- ordered InSe₀.₅S₀.₅ [R3m], under 6 GPa: PBE+D3(BJ) (remark: without LO-TO splitting) maximum zone-center phonon frequency (no LO-TO splitting) 291 1/cm
- MoSiC₂ [P3m1]: WC N(E) within ~0.4 eV of EF 0.408 states/eV per atom